Calculated properties

[HSE06 hybrid DFT] Pd8Mn (I4/mmm), biaxially strained by -0.5% in the (110) plane: net magnetic moment μ = 0.8 μ_B/atom
[MACE-MPA-0 (machine-learned potential)] Mo2Ca2NO5 (P4/mmm): G_H = 59.98 GPa, Hill-averaged Young's modulus = 160.0 GPa, single-crystal elastic constant C11 = 235.8 GPa, single-crystal elastic constant C12 = 118.6 GPa, single-crystal elastic constant C13 = 108.8 GPa, single-crystal elastic constant C33 = 310.5 GPa
[DD-r2SCANH] wurtzite cadmium selenide, uniaxial [1-100] strain of +2.4%, laterally clamped: calculated direct gap E_g,dir = 1.826 eV [measured: unstrained CdSe (α, P63mc): band gap = 1.74 eV (298 K)]
[mBEEF] GaRuU (P-62m), +2.25% [0001] uniaxial strain: net magnetic moment μ = 0.6 μ_B/atom